Simulation summary

r2SCAN+rVV10 with HSE06 band edges gives the Pd7Se4(100)/AlN(11-20) interface (remark: this method failed a lab check: a barrier's change between two metals on one substrate) an n-type barrier height of 3.38 eV and a p-type barrier height of 2.26 eV. r2SCAN+rVV10 predicts that GaP(110) with a ZnSiN2(010) overlayer has a work of separation of 1.36 J m-2, a shortest distance across the interface of 1.83 angstrom and an interface dipole of 0.000944 eV. r2SCAN+rVV10 with HSE06 band edges predicts that a PtSeS/W0.75Mo0.25Te2 heterobilayer (remark: this method failed a lab check: barrier for holes) has a hole barrier from W0.75Mo0.25Te2 into PtSeS of 1.73 eV. r2SCAN+rVV10 gives F-43m InP(110) on Cmcm SnSe(010), fit 2 a work of separation of 0.438 J m-2, a shortest distance across the interface of 2.87 angstrom and an interface dipole of 0.451 eV. r²SCAN predicts that the Gd/BeTe(110) interface has an interface energy E_int of -1.37 J m-2. r2SCAN+rVV10 predicts that Fm-3m YB12(110) on F-43m ZnS(110) (remark: this method failed a lab check: work of separation) has a work of separation of 1.60 J m-2. r²SCAN gives TiNi4IrAl2 (I4/mmm, tetragonal) a volume of 12.0 Å³ per atom. r2SCAN+rVV10 gives BeS(110) with a Si(111) overlayer a shortest distance across the interface of 2.23 angstrom.